{"formula": "the reaction SiH2I* → SiHI* + H* on Mo(110)", "xc": "harmonic transition-state theory on optB88-vdW//rev-vdW-DF2", "remark": "the same calculation in rev-vdW-DF2 missed its lab check on barriers", "log10(kf/s⁻¹) at 200 °C": 12.5, "log10(kf/s⁻¹) at 300 °C": 12.7, "log10(kf/s⁻¹) at 400 °C": 12.8, "log10 of the reverse reaction rate per site in s⁻¹ at unit coverages and 300 °C": 8.1}